Q: What does SevenNet-l3i5 (machine-learned potential) give for rhombohedral ordered Sn0.25Ge0.75 (R3m, No. 160) (+0.5% biaxial strain in the (0001) plane)?
A: The volume per atom is 26 Å3/atom.

Task: estimate the r2SCAN result for cubic Ti4NiPt3Ge4 (P-43m, No. 215).
Answer: volume per atom 17 Å3/atom

Q: What does mBEEF give for orthorhombic CaLa2Al2 (Cmmm, No. 65)?
A: The volume per atom is 33 Å3/atom.

Task: estimate the r2SCAN result for monoclinic Sr4PbTe4Se (Cm, No. 8).
Answer: volume per atom 36 Å3/atom